First-principles data

Formula  System  Theory  Remark  Result
Hf-doped 2H-MoS2 (P63/mmc) with 4.17% of Mo sites substituted (7.7×10²⁰ cm⁻³)  layered bulk crystal, periodic neutral dopants, pristine r2SCAN+rVV10 cell, no SOC  LAK on r2SCAN+rVV10 geometries  not checked against measurements; its carriers just fill a band of the ordered array, and might be free in a random alloy  ΔEV on doping (host-core aligned) 0.125 eV; spectral weight PKm(k) of the valence band edge state 87 %; Hf character at the top of the valence band 2.4 %; ΔEC on doping (host-core aligned) 0.043 eV; CBM spectral weight 94 %; atom-projected weight of Hf at the conduction band edge EC 0.3 %
heavily magnesium-doped GaAlAs2 (P-4m2) with 12.5% aluminum-site substitution (1.4×10²¹ cm⁻³)  chemically ordered alloy, periodic neutral impurities, r2SCAN lattice of the undoped host, spin-orbit coupling neglected  TASK on r2SCAN geometries  not checked against measurements  ΔEV on doping (host-core aligned) 0.116 eV; spectral weight PKm(k) of the valence band edge state 96 %; Mg character at the top of the valence band 0.8 %; ΔEC on doping (host-core aligned) 0.082 eV; CBM spectral weight 98 %; atom-projected weight of Mg at the conduction band edge EC 0.1 %
heavily doped AlSb (F-43m) with 3.12% substitution of Sb by C ([C] = 5.4×10²⁰ cm⁻³)  neutral dopants in a periodic supercell, lattice constants fixed at the undoped r2SCAN+rVV10 values, without SOC  HSE06 on r2SCAN geometries  not checked against measurements  ΔEV on doping (host-core aligned) 0.073 eV; spectral weight PKm(k) of the valence band edge state 95 %; C character at the top of the valence band 0.8 %; ΔEC on doping (host-core aligned) -0.004 eV; CBM spectral weight 59 %; atom-projected weight of C at the conduction band edge EC 4.8 %
Ge-substituted InN (P63mc, In-site dopant fraction 6.25%, dopant concentration 2.0×10²¹ cm⁻³)  neutral dopants in a periodic supercell, undoped r2SCAN lattice parameters, without SOC  LAK on r2SCAN geometries  not checked against measurements  ΔEV on doping (host-core aligned) -0.035 eV; spectral weight PKm(k) of the valence band edge state 84 %; Ge character at the top of the valence band 0.2 %; ΔEC on doping (host-core aligned) -0.216 eV; CBM spectral weight 95 %; atom-projected weight of Ge at the conduction band edge EC 4.4 %
heavily doped InP (F-43m) with 1.56% substitution of P by Sb ([Sb] = 3.1×10²⁰ cm⁻³)  neutral dopants in a periodic supercell, lattice constants fixed at the undoped r2SCAN+rVV10 values, without SOC  TASK on r2SCAN geometries  not checked against measurements  ΔEV on doping (host-core aligned) 0.045 eV; spectral weight PKm(k) of the valence band edge state 95 %; Sb character at the top of the valence band 5.7 %; ΔEC on doping (host-core aligned) 0.013 eV; CBM spectral weight 98 %; atom-projected weight of Sb at the conduction band edge EC 0.4 %
heavily doped InAs (F-43m) with 3.12% substitution of In by Ca ([Ca] = 5.6×10²⁰ cm⁻³)  neutral dopants in a periodic supercell, lattice constants fixed at the undoped r2SCAN+rVV10 values, without SOC  r²SCAN  not checked against measurements  ΔEV on doping (host-core aligned) 0.016 eV; spectral weight PKm(k) of the valence band edge state 97 %; Ca character at the top of the valence band 1.7 %; ΔEC on doping (host-core aligned) 0.122 eV; CBM spectral weight 92 %; atom-projected weight of Ca at the conduction band edge EC 0.2 %